DFT results

compound; system; functional; remark; infrared intensity (per cell, field normal to the surface) [km/mol]
H/Si(100)-(2×1) at 1 ML coverage (one H on each dimerized Si); "band of the rock of CH3 bonded to C (mixed with the N-C stretch of CH3 bonded to N; the lower in wavenumber of 2 such; one mode per cell) at the reacting site after the step Si-H* + Hf(NEtMe)4 → Si-NEtMe* + HfH(NEtMe)3, 1.2 nm² per periodic cell"; r2SCAN+rVV10; "not checked against measurements; this method's intensities are noisy on Si and Ge, and weak ones by twofold or more; the product may have lower forms"; 26
α-quartz SiO2(10-10) with 7.6 vicinal silanols per nm²; "band of the torsion of OH bonded to Si (mixed with the motion of the slab's own bonds; skeletal bend at Si bonded to four O; 5 modes per cell), 1.3 nm² per periodic cell"; GGA-PBEsol; "not checked against measurements; less sure, as it couples to atoms that were held"; 26